Simulation summary

When NaScS$_{2}$ (P$\bar{3}$m1) is calculated with DFT (PBEsol), the enthalpy of formation is -1.76 eV per atom.
When HfTiZn2 (P4mm) is calculated with RPA@r2SCAN, the enthalpy of formation is -0.14 eV per atom.
We ran r2SCAN+D3(BJ) on La2YCl3 (C2/m) and found that its enthalpy of formation is -1.76 eV per atom.
We ran DFT (PBEsol) on HfAuAl (F$\bar{4}$3m) and found that its enthalpy of formation is -0.54 eV per atom.
When Ti2VPd3Ge3 (Amm2) is calculated with r2SCAN meta-GGA (remark: not the ground state; doubtful), the enthalpy of formation is -0.57 eV per atom.
When Au$_{5}$Pd (R32) is calculated with AM05 (remark: doubtful: it includes the strain energy of another functional's geometry), the enthalpy of formation is -0.03 eV per atom.
We ran r2SCAN meta-GGA on Fr3CsBr4F4 (Amm2) and found that its enthalpy of formation is -1.99 eV per atom.
We ran DFT-LDA on Al$_{4}$N$_{3}$P (I$\bar{4}$2m) (remark: doubtful: it includes the strain energy of another functional's geometry) and found that its enthalpy of formation is -1.36 eV per atom.
We ran HSE06 hybrid DFT on V$_{2}$GaN MAX phase (remark: doubtful: it includes the strain energy of another functional's geometry) and found that its enthalpy of formation is -0.82 eV per atom.
We ran DFT-LDA on Mg$_{2}$SnSiP$_{4}$ (I$\bar{4}$) and found that its enthalpy of formation is -0.36 eV per atom.
We ran DFT (PBEsol) on CaAg$_{3}$Zn$_{2}$ (Cmmm) and found that its enthalpy of formation is -0.23 eV per atom.
We ran MACE-MPA-0 (machine-learned potential) on K$_{2}$GaInO$_{4}$ (P2/m) and found that its enthalpy of formation is -1.74 eV per atom.
When IBr (P2$_{1}$/c) is calculated with rVV10, the enthalpy of formation is -0.50 eV per atom. As measured, IBr (Cmc21) has a formation enthalpy of -2.5 kcal/mol (298 K).
We ran BEEF-vdW on NbInGa (Cmcm) and found that its enthalpy of formation is -0.06 eV per atom.
When BaGa$_{2}$As$_{2}$ (R$\bar{3}$m) is calculated with r2SCAN+D3(BJ) (remark: doubtful: it includes the strain energy of another functional's geometry), the enthalpy of formation is -0.75 eV per atom.
We ran rMS-RPBEl on EuFeCoP$_{2}$ (I$\bar{4}$m2) and found that its enthalpy of formation is -0.86 eV per atom.
When MgPdCuGa (F-43m) is calculated with r2SCAN meta-GGA, the enthalpy of formation is -0.42 eV per atom.
When CdMnSn (P4/nmm) is calculated with HSE06 hybrid DFT (remark: not the ground state; doubtful: it includes the strain energy of another functional's geometry), the enthalpy of formation is 0.02 eV per atom.
When Rh$_{2}$PtSn (P4/mmm) is calculated with DFT-LDA (remark: doubtful: it includes the strain energy of another functional's geometry), the enthalpy of formation is -0.31 eV per atom.
When Si7Ge5P16 (P1) is calculated with DFT (PBEsol), the enthalpy of formation is 0.05 eV per atom.
When Ti$_{2}$PdAl$_{8}$ (P4/mmm) is calculated with r2SCAN meta-GGA, the enthalpy of formation is -0.45 eV per atom.
When ZrCuPdAl (F$\bar{4}$3m) is calculated with HSE06 hybrid DFT (remark: doubtful: it includes the strain energy of another functional's geometry), the enthalpy of formation is -0.70 eV per atom.
When RbKNaAs (P6$_{3}$mc) is calculated with MS-PBEl, the enthalpy of formation is -0.34 eV per atom.
When K$_{2}$AuH$_{5}$ (I4mm) is calculated with PBEsol+SOC (remark: doubtful: it includes the strain energy of another functional's geometry), the enthalpy of formation is -0.21 eV per atom.